Relaxed structures from a DFT study of interstitial O near the interface of amorphous HfO2 on amorphous InGa3Zn2O8

They can include metastable forms and reference structures, such as a clean host or a free molecule. Learned potentials proposed many of the starting structures, and made any amorphous part.

A periodic cell (Ga30Hf40In10O161Zn20), relaxed in r2SCAN:
261
Lattice="11 0 0 0 11 0 0 0 25.96" pbc="T T T"
O 6.32 8.367 0.007
Ga 0.891 4.837 0.195
O 0.644 1.317 0.359
Ga 1.831 9.339 0.545
O 4.529 5.735 0.736
O 4.288 10.982 0.654
O 0.587 8.007 0.796
O 10.287 5.82 0.948
O 3.473 8.451 0.909
Zn 4.772 1.883 0.984
In 9.736 2.438 1.083
O 7.699 9.95 1.336
Zn 7.287 0.85 1.719
O 1.847 5.492 1.689
O 7.193 5.864 1.711
Zn 7.093 7.963 1.796
In 9.789 9.815 1.832
O 1.038 10.348 1.923
Ga 1.406 1.287 2.112
O 6.223 2.617 2.138
Zn 5.717 4.572 2.08
Ga 4.509 9.771 2.091
O 3.162 2.019 2.175
Ga 0.518 6.762 2.27
O 9.058 7.773 2.334
O 0.59 3.024 2.373
O 9.344 0.862 2.466
Ga 8.905 5.601 2.535
In 3.477 6.761 2.466
O 8.895 3.716 2.551
Zn 2.646 3.831 2.702
O 5.237 8.076 2.862
O 5.773 0.057 2.978
O 1.712 7.853 3.157
O 4.25 4.896 3.38
O 3.347 10.165 3.472
Zn 7.549 2.87 3.63
O 10.599 5.787 3.562
Zn 4.059 1.011 3.707
Ga 1.506 9.665 3.721
Ga 0.172 4.058 3.882
O 1.176 0.757 4.046
O 10.303 9.646 3.984
O 8.179 6.045 4.295
In 10.087 0.803 4.498
In 9.066 7.947 4.49
Ga 6.753 10.656 4.464
O 1.905 4.251 4.563
Ga 5.458 7.888 4.714
O 7.11 8.891 4.683
O 8.022 0.984 4.931
O 3.465 6.89 4.871
O 10.231 2.967 5.027
O 6.596 3.561 5.101
Ga 3.469 5.042 5.168
O 3.692 1.973 5.271
Ga 7.211 5.189 5.559
O 1.613 9.335 5.58
O 5.899 6.447 5.723
O 5.869 0.249 5.963
In 1.899 1.257 6.002
Ga 2.745 8.031 6.101
Zn 5.058 2.91 6.196
O 4.562 8.697 6.323
O 10.811 0.346 6.543
O 9.721 7.918 6.462
Zn 0.006 9.336 6.668
Ga 7.462 1.117 6.762
Ga 10.428 3.406 6.799
O 4.081 4.547 6.848
Ga 4.723 10.39 7.086
O 1.053 2.674 7.29
O 7.916 5.192 7.29
O 10.508 5.164 7.258
O 3.014 0.023 7.387
Zn 5.612 7.221 7.42
O 6.323 2.324 7.575
O 9.094 2.326 7.596
Ga 9.092 6.625 7.617
O 1.999 7.472 7.684
O 8.319 10.772 7.788
Ga 9.944 0.628 8.224
Zn 0.897 5.901 8.234
O 7.375 7.657 8.232
O 5.77 10.41 8.578
In 7.676 3.61 8.71
O 0.35 9.878 8.655
Ga 4.186 4.668 8.81
Ga 7.418 9.437 8.844
O 4.519 6.667 8.906
Ga 2.18 10.355 8.898
Zn 1.767 2.642 8.993
O 3.77 2.843 9.079
Zn 5.486 1.482 9.154
O 10.164 6.917 9.204
Ga 2.807 7.408 9.421
O 2.312 5.496 9.54
O 5.999 4.636 9.58
O 3.443 9.184 9.556
O 1.959 0.781 9.993
Ga 10.672 8.721 9.995
O 9.93 1.05 10.071
O 7.158 2.052 10.105
O 8.907 9.386 10.123
In 6.349 6.655 10.161
O 8.793 4.19 10.511
O 6.393 8.849 10.482
O 1.294 7.894 10.568
O 1.145 3.159 10.721
Ga 9.542 5.895 10.697
Ga 4.824 9.874 10.696
O 4.827 0.69 10.761
Ga 8.3 0.927 10.997
Zn 0.52 0.462 11.188
In 3.374 2.08 11.151
O 8.158 6.915 11.202
Ga 1.855 4.843 11.377
O 3.604 4.158 11.451
Zn 7.164 3.425 11.653
O 10.971 5.303 11.657
Ga 7.922 8.845 11.692
In 10.302 3.106 11.926
O 5.24 6.635 11.911
O 0.03 9.638 11.853
O 7.622 10.72 12.193
O 4.431 9.333 12.399
O 8.404 2.096 12.5
Ga 4.79 5.02 12.506
Ga 1.083 8.075 12.477
O 2.097 6.411 12.754
O 2.956 1.109 12.936
O 0.114 1.331 12.89
O 5.904 3.671 13.04
O 1.508 3.843 13.226
Zn 5.693 8.065 13.191
O 10.542 7.376 13.354
O 7.579 8.35 13.404
Zn 10.315 10.4 13.473
Zn 3.398 10.298 13.592
O 9.98 4.004 13.824
Hf 0.298 5.524 13.831
O 2.066 8.671 14.043
Hf 7.392 0.847 14.069
Hf 1.702 2.112 14.068
O 4.21 5.293 14.26
O 7.72 5.412 14.387
Zn 8.809 7.311 14.462
Hf 3.156 6.975 14.642
O 8.85 10.725 14.723
O 5.668 1.792 14.897
O 4.929 7.901 14.967
Hf 5.081 3.692 15.133
O 0.303 10.561 15.118
O 8.486 2.162 15.306
O 1.688 5.709 15.314
O 6.184 10.439 15.257
O 3.079 10.785 15.438
O 3.151 2.9 15.465
O 6.876 4.961 15.525
Hf 8.904 4.189 15.569
O 10.113 5.911 15.567
O 0.669 1.957 15.807
Hf 9.951 0.863 16.079
O 7.997 7.747 16.216
Hf 1.526 9.436 16.154
Hf 4.754 0.52 16.303
Hf 6.223 8.712 16.384
O 2.693 7.684 16.573
O 10.972 8.077 16.778
O 0.002 4.038 16.979
Hf 0.647 6.147 17.013
O 5.393 3.955 17.095
Hf 1.87 2.977 17.185
O 4.799 9.772 17.541
O 9.993 10.405 17.53
O 8.433 4.375 17.555
O 5.459 7.202 17.62
O 6.077 1.173 17.707
O 3.536 1.782 17.847
Hf 9.13 8.481 17.791
O 9.547 1.858 17.866
Hf 6.809 5.639 17.883
O 2.136 10.081 17.907
O 2.18 4.839 17.996
O 7.4 9.604 17.989
Hf 3.646 8.102 18.405
O 1.07 1.755 18.628
Hf 5.301 2.793 18.821
Hf 10.031 3.675 18.791
O 8.191 6.85 18.757
O 10.738 5.779 18.851
O 1.675 7.553 19.03
Hf 10.164 0.477 19.242
Hf 2.707 0.476 19.333
Hf 6.567 10.996 19.33
O 6.073 4.752 19.46
O 10.12 8.411 19.585
O 3.832 6.441 19.659
O 6.978 2.107 19.847
Hf 1.791 5.646 19.896
O 4.689 0.927 19.998
O 3.429 9.437 20.039
O 8.805 4.521 20.153
O 0.82 10.754 20.194
O 8.466 10.822 20.165
O 0.715 3.932 20.27
O 4.194 3.419 20.426
Hf 9.463 6.459 20.434
O 9.864 2.122 20.465
Hf 0.923 8.754 20.545
O 6.225 9.764 20.984
O 2.385 1.607 21.134
Hf 4.738 5.309 21.17
Hf 7.684 3.268 21.323
O 0.406 6.763 21.281
O 8.114 7.67 21.363
Hf 0.584 2.35 21.502
O 2.662 5.563 21.732
Hf 4.42 9.036 21.852
Hf 8.178 9.612 21.852
Hf 4.233 2.002 22.006
O 6.639 4.882 21.992
O 5.33 7.168 22.003
O 10.323 9.46 21.97
O 2.327 8.415 22.103
O 9.127 5.605 22.412
O 6.25 2.135 22.511
O 4.241 10.95 22.514
O 4.25 3.963 22.9
Hf 7.258 6.644 22.938
O 8.719 2.793 22.993
O 0.486 3.492 23.122
Hf 1.661 6.746 23.066
O 0.453 0.941 23.215
O 7.26 8.681 23.521
O 8.72 10.748 23.523
Hf 10.723 10.158 23.777
Hf 9.655 4.39 23.912
O 3.187 1.702 24.021
O 0.363 8.191 23.967
O 4.304 8.908 24.011
Hf 7.116 2.181 24.415
O 3.136 6.35 24.391
O 0.343 5.779 24.512
O 5.824 5.95 24.473
Hf 3.94 10.847 24.548
Hf 1.282 2.18 24.648
O 6.084 0.286 24.681
O 8.546 6.476 24.688
Hf 4.161 4.471 24.785
O 1.924 10.271 24.937
O 8.049 3.889 25.12
Hf 7.523 9.953 25.165
O 5.432 2.987 25.401
Hf 10.223 7.344 25.394
Hf 4.661 7.446 25.359
O 10.7 3.486 25.53
O 2.352 3.816 25.473
O 9.635 9.393 25.536
Zn 7.224 5.47 25.817
O 8.216 1.24 25.892

A periodic cell (Ga30Hf40In10O161Zn20, charge -1, net moment 1 μB), relaxed in r2SCAN:
261
Lattice="11 0 0 0 11 0 0 0 25.96" pbc="T T T"
O 6.314 8.398 0.007
Ga 0.879 4.85 0.192
O 0.626 1.324 0.367
Ga 1.821 9.347 0.557
O 4.518 5.749 0.743
O 4.291 10.992 0.661
O 0.585 8.01 0.794
O 10.272 5.828 0.949
O 3.466 8.467 0.919
Zn 4.768 1.894 0.991
In 9.722 2.458 1.081
O 7.689 9.984 1.331
Zn 7.274 0.872 1.714
O 1.832 5.511 1.682
O 7.177 5.872 1.705
Zn 7.086 7.98 1.79
In 9.777 9.848 1.828
O 1.02 10.359 1.927
Ga 1.382 1.3 2.124
O 6.231 2.616 2.13
Zn 5.729 4.574 2.128
Ga 4.502 9.783 2.101
O 3.143 2.026 2.166
Ga 0.502 6.774 2.271
O 9.053 7.807 2.308
O 0.572 3.042 2.37
O 9.335 0.889 2.472
Ga 8.889 5.617 2.526
In 3.463 6.779 2.461
O 8.886 3.733 2.553
Zn 2.616 3.841 2.679
O 5.235 8.089 2.86
O 5.747 0.072 2.989
O 1.69 7.867 3.158
O 4.219 4.906 3.358
O 3.321 10.173 3.468
Zn 7.57 2.842 3.644
O 10.574 5.805 3.559
Zn 4.025 1.014 3.709
Ga 1.48 9.677 3.729
Ga 0.138 4.072 3.884
O 10.286 9.675 3.979
O 1.154 0.775 4.053
O 8.142 6.1 4.254
In 10.065 0.822 4.524
O 1.877 4.268 4.534
In 9.05 7.98 4.473
Ga 6.73 10.681 4.476
Ga 5.452 7.906 4.716
O 7.1 8.918 4.67
O 3.467 6.914 4.841
O 7.987 1.027 4.912
O 10.208 2.984 5.032
O 6.513 3.655 4.978
Ga 3.427 5.068 5.13
O 3.656 1.999 5.253
Ga 7.202 5.221 5.529
O 1.589 9.329 5.579
O 5.909 6.489 5.752
O 5.863 0.25 5.986
In 1.865 1.309 6.011
Zn 5.034 2.97 6.125
Ga 2.739 8.04 6.087
O 4.54 8.717 6.3
O 9.681 7.967 6.447
O 10.815 0.349 6.565
Zn 10.995 9.347 6.688
Ga 7.454 1.161 6.782
Ga 10.353 3.455 6.82
O 4.01 4.589 6.805
O 10.606 5.249 7.087
Ga 4.703 10.398 7.089
O 8.029 5.153 7.185
O 0.995 2.719 7.293
O 2.996 0.048 7.369
Zn 5.607 7.26 7.445
O 9.04 2.271 7.484
O 6.28 2.4 7.471
Ga 9.161 6.596 7.552
O 2.005 7.453 7.664
O 8.3 10.74 7.76
Ga 9.889 0.66 8.227
Zn 0.99 5.816 8.166
O 7.385 7.61 8.278
O 5.727 10.28 8.59
In 7.703 3.658 8.733
Ga 4.188 4.717 8.738
O 0.34 9.835 8.666
Ga 7.433 9.412 8.816
O 4.5 6.753 8.928
Ga 2.143 10.389 8.873
Zn 1.752 2.694 8.97
O 3.74 2.906 9.049
Zn 5.41 1.645 9.079
O 10.163 6.933 9.176
O 5.98 4.717 9.334
Ga 2.784 7.432 9.416
O 2.333 5.506 9.558
O 3.372 9.217 9.57
O 9.559 3.956 9.747
O 7.171 1.964 9.802
O 1.91 0.818 9.954
Ga 10.683 8.678 10.01
O 9.915 1.008 10.079
In 6.359 6.645 10.162
O 8.906 9.277 10.153
Ga 9.687 5.637 10.441
O 6.444 8.869 10.52
O 4.778 0.738 10.631
O 1.286 7.852 10.595
Ga 4.838 9.924 10.567
O 1.356 3.191 10.765
Ga 8.278 1.34 11.002
In 3.349 2.105 11.135
O 8.029 5.885 11.137
Zn 0.499 0.41 11.155
O 3.708 4.157 11.521
Ga 1.965 4.904 11.465
O 10.966 5.266 11.726
Ga 7.874 9.301 11.7
In 10.527 3.096 11.831
O 5.276 6.6 11.941
O 0.035 9.626 11.859
O 7.633 0.083 12.226
O 8.546 2.605 12.312
O 4.523 9.445 12.329
Zn 7.741 4.43 12.454
Ga 1.124 8.094 12.495
Ga 4.883 4.978 12.592
O 2.12 6.42 12.762
O 0.207 1.318 12.876
O 3.039 1.175 12.971
Zn 5.697 8.109 13.111
O 7.637 8.292 13.14
O 6.118 3.815 13.279
O 1.542 3.899 13.254
O 10.65 7.459 13.469
Zn 10.384 10.456 13.478
Zn 3.451 10.336 13.56
O 8.807 5.322 13.811
Hf 0.214 5.538 13.888
O 2.158 8.706 14.011
Hf 1.789 2.173 14.114
O 10.241 3.743 14.105
Hf 7.324 0.923 14.201
O 4.225 5.293 14.329
Zn 8.865 7.369 14.323
Hf 3.183 6.981 14.636
O 8.867 10.802 14.667
O 4.984 7.939 14.909
O 5.635 1.881 15.026
O 0.304 10.521 15.15
Hf 5.238 3.839 15.289
O 1.67 5.767 15.303
O 6.225 10.505 15.264
O 8.444 2.194 15.369
O 3.115 10.784 15.427
O 3.165 2.939 15.52
Hf 8.877 4.255 15.677
O 0.728 1.913 15.828
O 6.944 4.971 15.78
O 10.146 5.897 15.769
O 8.082 7.917 16.029
Hf 9.977 0.876 16.076
Hf 1.578 9.429 16.15
Hf 4.721 0.57 16.356
Hf 6.248 8.714 16.372
O 2.777 7.686 16.569
O 0.061 8.084 16.814
O 0.089 3.994 17.065
Hf 0.72 6.143 17.069
Hf 1.919 2.965 17.216
O 5.233 3.974 17.301
O 4.831 9.767 17.55
O 9.976 10.393 17.502
O 5.527 7.183 17.598
O 6.103 1.161 17.736
O 8.482 4.3 17.677
Hf 9.164 8.442 17.727
O 3.555 1.708 17.864
O 9.597 1.832 17.873
Hf 6.793 5.516 17.88
O 2.161 10.06 17.913
O 2.251 4.835 18.022
O 7.42 9.549 17.99
Hf 3.707 8.068 18.411
O 1.108 1.715 18.66
O 8.239 6.803 18.662
Hf 10.1 3.632 18.837
Hf 5.303 2.738 18.915
O 10.797 5.747 18.902
O 1.734 7.51 19.031
Hf 10.194 0.429 19.228
Hf 6.588 10.95 19.322
Hf 2.718 0.438 19.359
O 6.199 4.618 19.589
O 10.151 8.394 19.555
O 3.913 6.405 19.661
O 7.006 2.033 19.886
Hf 1.836 5.606 19.918
O 4.692 0.908 20.03
O 3.46 9.402 20.042
O 8.489 10.78 20.143
O 8.903 4.501 20.242
O 0.841 10.71 20.206
O 0.788 3.891 20.304
Hf 9.478 6.468 20.419
O 9.915 2.067 20.455
O 4.157 3.418 20.467
Hf 0.946 8.715 20.528
O 6.23 9.76 20.991
O 2.392 1.555 21.167
Hf 4.764 5.302 21.216
Hf 7.635 3.309 21.289
O 0.422 6.754 21.287
O 8.096 7.673 21.33
Hf 0.597 2.308 21.517
O 2.696 5.594 21.756
Hf 8.191 9.61 21.842
Hf 4.431 9.036 21.866
Hf 4.218 1.998 22.046
O 5.334 7.177 22.021
O 10.322 9.442 21.969
O 6.644 4.902 22.076
O 2.331 8.426 22.113
O 6.229 2.152 22.52
O 9.151 5.686 22.454
O 4.252 10.948 22.537
O 4.243 3.97 22.933
O 8.703 2.826 22.951
Hf 7.276 6.675 22.957
O 0.484 3.481 23.127
Hf 1.663 6.762 23.08
O 0.458 0.936 23.233
O 7.261 8.705 23.516
O 8.728 10.759 23.514
Hf 10.721 10.154 23.773
Hf 9.665 4.385 23.882
O 3.182 1.7 24.038
O 0.364 8.197 23.977
O 4.298 8.91 24.024
Hf 7.112 2.205 24.403
O 3.127 6.363 24.414
O 0.336 5.787 24.514
O 5.817 5.968 24.488
Hf 3.937 10.844 24.565
O 6.084 0.306 24.683
Hf 1.276 2.185 24.665
O 8.514 6.529 24.727
Hf 4.157 4.49 24.815
O 1.923 10.277 24.95
O 8.06 3.905 25.105
Hf 7.525 9.979 25.161
O 5.435 3.003 25.408
Hf 10.213 7.353 25.401
Hf 4.663 7.455 25.375
O 10.693 3.496 25.527
O 2.346 3.82 25.488
O 9.636 9.411 25.536
Zn 7.218 5.466 25.817
O 8.219 1.258 25.875

A periodic cell (Ga30Hf40In10O161Zn20, net moment 2 μB), relaxed in r2SCAN:
261
Lattice="11 0 0 0 11 0 0 0 25.96" pbc="T T T"
Ga 0.881 4.826 0.21
O 0.631 1.304 0.365
Ga 1.828 9.326 0.555
O 4.52 5.731 0.727
O 4.293 10.981 0.654
O 0.629 7.957 0.76
O 3.481 8.456 0.91
Zn 4.765 1.882 0.998
O 10.273 5.807 0.95
In 9.71 2.451 1.079
O 7.688 9.965 1.329
Zn 7.271 0.856 1.72
O 1.838 5.493 1.692
O 7.181 5.869 1.707
Zn 7.094 7.97 1.795
In 9.776 9.848 1.831
O 1.012 10.336 1.917
Ga 1.38 1.29 2.12
O 6.232 2.608 2.127
Zn 5.739 4.566 2.146
Ga 4.506 9.775 2.099
O 3.142 2.016 2.166
Ga 0.503 6.762 2.269
O 9.077 7.801 2.299
O 0.569 3.035 2.358
O 9.325 0.884 2.469
Ga 8.892 5.605 2.531
In 3.463 6.776 2.457
O 8.881 3.723 2.554
Zn 2.63 3.83 2.686
O 5.237 8.082 2.857
O 5.748 0.065 2.989
O 1.687 7.863 3.151
O 4.223 4.913 3.359
O 3.318 10.166 3.459
Zn 7.568 2.834 3.649
O 10.577 5.795 3.56
Zn 4.023 1.004 3.709
Ga 1.478 9.671 3.726
Ga 0.149 4.064 3.876
O 1.151 0.77 4.041
O 10.282 9.678 3.984
O 8.143 6.106 4.251
In 10.062 0.824 4.521
O 1.885 4.256 4.537
In 9.051 7.982 4.47
Ga 6.731 10.684 4.481
Ga 5.45 7.91 4.715
O 7.1 8.919 4.666
O 3.462 6.922 4.845
O 7.985 1.036 4.913
O 10.217 2.983 5.028
O 6.509 3.665 4.972
Ga 3.426 5.078 5.132
O 3.659 1.992 5.252
Ga 7.199 5.23 5.527
O 1.588 9.338 5.578
O 5.907 6.497 5.756
O 5.868 0.255 5.992
In 1.861 1.316 6.001
Zn 5.031 2.976 6.116
Ga 2.737 8.05 6.092
O 4.54 8.728 6.304
O 9.681 7.978 6.446
O 10.811 0.363 6.562
Zn 10.989 9.364 6.68
Ga 7.453 1.175 6.784
Ga 10.363 3.463 6.811
O 4.011 4.596 6.808
O 10.605 5.255 7.101
Ga 4.697 10.412 7.089
O 8.024 5.171 7.187
O 0.999 2.725 7.293
O 2.991 0.066 7.37
Zn 5.61 7.277 7.445
O 9.044 2.292 7.49
O 6.278 2.416 7.469
Ga 9.165 6.605 7.548
O 1.998 7.475 7.673
O 8.3 10.76 7.769
Ga 9.891 0.679 8.232
Zn 0.991 5.833 8.17
O 7.378 7.633 8.29
O 5.715 10.31 8.6
In 7.702 3.669 8.724
Ga 4.21 4.74 8.734
O 0.329 9.871 8.67
Ga 7.425 9.437 8.817
O 4.5 6.764 8.93
Ga 2.138 10.411 8.873
Zn 1.776 2.714 8.958
Zn 5.408 1.658 9.082
O 3.753 2.935 9.06
O 10.156 6.958 9.176
O 5.996 4.738 9.353
Ga 2.781 7.452 9.422
O 2.324 5.543 9.576
O 3.365 9.236 9.574
O 7.177 1.969 9.788
O 9.54 3.999 9.775
O 1.916 0.838 9.962
Ga 10.675 8.698 9.999
O 9.917 1.055 10.092
In 6.363 6.671 10.168
O 8.907 9.309 10.159
Ga 9.676 5.687 10.459
O 6.441 8.9 10.526
O 1.27 7.889 10.608
Ga 4.833 9.954 10.558
O 4.784 0.769 10.657
O 1.363 3.225 10.753
Ga 8.264 1.372 11.015
In 3.348 2.135 11.141
Zn 0.499 0.421 11.15
O 8.036 5.954 11.186
O 3.702 4.181 11.537
Ga 1.961 4.936 11.462
In 10.501 3.119 11.73
O 10.959 5.29 11.742
Ga 7.872 9.33 11.698
O 5.266 6.625 11.944
O 0.022 9.659 11.894
O 7.645 0.111 12.245
O 8.541 2.651 12.312
O 4.505 9.475 12.322
Zn 7.765 4.484 12.49
Ga 1.102 8.127 12.507
Ga 4.89 4.998 12.592
O 2.111 6.454 12.769
O 0.177 1.374 12.854
O 2.989 1.223 12.983
Zn 5.676 8.142 13.1
O 7.612 8.344 13.149
O 1.548 3.937 13.261
O 6.134 3.852 13.291
O 10.652 7.477 13.516
Zn 3.441 10.389 13.533
Zn 10.385 10.536 13.487
O 8.85 5.369 13.86
Hf 0.203 5.546 13.906
O 2.147 8.744 14.019
Hf 1.723 2.213 14.106
O 10.246 3.744 14.127
Hf 7.324 0.918 14.21
O 4.217 5.299 14.335
Zn 8.846 7.412 14.289
Hf 3.174 6.989 14.608
O 8.873 10.794 14.695
O 4.967 7.95 14.905
O 5.631 1.879 15.014
O 0.362 10.688 15.153
Hf 5.243 3.845 15.281
O 1.673 5.787 15.311
O 6.24 10.5 15.274
O 8.431 2.198 15.387
O 3.148 10.806 15.416
O 3.136 2.936 15.518
Hf 8.887 4.263 15.695
O 6.943 4.967 15.788
O 0.663 1.998 15.893
O 10.204 5.867 15.878
O 8.08 7.902 16.017
Hf 9.926 0.883 16.117
Hf 1.614 9.498 16.105
Hf 4.753 0.561 16.36
Hf 6.238 8.692 16.364
O 2.738 7.685 16.564
O 0.066 8.183 16.752
O 0.03 3.825 16.948
Hf 0.818 6.335 17.07
Hf 1.999 2.962 17.244
O 5.224 3.947 17.297
O 4.832 9.745 17.539
O 9.943 10.392 17.514
O 5.514 7.164 17.591
O 6.125 1.142 17.745
O 8.478 4.271 17.685
Hf 9.139 8.436 17.716
O 3.576 1.699 17.868
O 9.564 1.81 17.923
Hf 6.788 5.497 17.88
O 2.184 10.062 17.893
O 2.219 4.826 17.989
O 7.41 9.52 17.996
Hf 3.707 8.057 18.405
O 8.233 6.785 18.648
O 1.12 1.699 18.65
O 10.803 5.665 18.784
Hf 5.325 2.723 18.925
Hf 10.084 3.582 18.869
O 1.708 7.475 18.973
Hf 10.195 0.396 19.255
Hf 6.59 10.932 19.34
Hf 2.721 0.422 19.362
O 10.165 8.346 19.519
O 6.187 4.611 19.583
O 3.883 6.383 19.652
O 7.018 2.012 19.903
Hf 1.828 5.576 19.913
O 4.7 0.88 20.025
O 3.443 9.366 20.036
O 8.492 10.748 20.149
O 8.898 4.469 20.227
O 0.856 10.674 20.19
O 0.779 3.866 20.285
Hf 9.473 6.439 20.387
O 9.923 2.039 20.478
O 4.156 3.391 20.46
Hf 0.949 8.687 20.528
O 6.234 9.733 21.003
O 2.392 1.54 21.164
Hf 4.759 5.277 21.216
O 0.425 6.705 21.232
Hf 7.642 3.277 21.323
O 8.114 7.637 21.312
Hf 0.605 2.296 21.541
O 2.684 5.551 21.746
Hf 8.201 9.573 21.848
Hf 4.429 9.007 21.87
O 10.343 9.416 21.942
O 5.339 7.149 22.006
Hf 4.219 1.978 22.055
O 6.641 4.871 22.071
O 2.324 8.379 22.1
O 9.156 5.643 22.42
O 6.232 2.129 22.523
O 4.24 10.924 22.527
O 4.246 3.952 22.929
Hf 7.289 6.637 22.948
O 8.703 2.809 22.978
O 0.489 3.476 23.131
Hf 1.659 6.713 23.082
O 0.464 0.918 23.23
O 7.296 8.658 23.518
O 8.749 10.72 23.505
Hf 10.739 10.124 23.766
Hf 9.653 4.388 23.91
O 0.348 8.156 23.949
O 3.184 1.679 24.032
O 4.308 8.887 24.012
Hf 7.108 2.179 24.419
O 3.136 6.348 24.393
O 0.343 5.761 24.521
O 5.832 5.948 24.48
Hf 3.937 10.821 24.562
O 6.087 0.272 24.666
Hf 1.278 2.172 24.67
O 8.547 6.439 24.701
Hf 4.16 4.471 24.82
O 1.921 10.243 24.936
O 8.064 3.864 25.143
Hf 7.536 9.96 25.163
O 5.431 2.978 25.404
Hf 10.218 7.334 25.404
Hf 4.677 7.435 25.372
O 10.697 3.475 25.528
O 2.35 3.803 25.489
O 9.652 9.386 25.536
Zn 7.216 5.44 25.824
O 8.216 1.214 25.869
O 6.332 8.372 25.956
